formula	space group	system	method	result
C15 Laves phase BaPt₂	-	-	PET-OMAD-S (machine-learned potential)	K_0 114 GPa
B₂AsSb	R3m	uniaxial strain ε = +3% along [0001]	LDA	direction-averaged hole mass m_h (harmonic mean) 0.242 m_e; strain energy per atom 11.95 meV/atom; σ (uniaxial, tension positive) 8.144 GPa
diamond-cubic germanium	Fd3̄m	-	GFN1-xTB (tight binding)	density of states N(E) averaged over approximately E_F ± 0.2 eV 0.022 states/eV per atom
MgZnS₂	P4̄m2	-	LDA	Debye temperature Θ_D from the average sound velocity 348.5 K